Simulation summary

At the DFT-HSE06 level, Li2BaSn2Te4 in R-3m shows a computed VBM–CBM gap of 1.7 eV.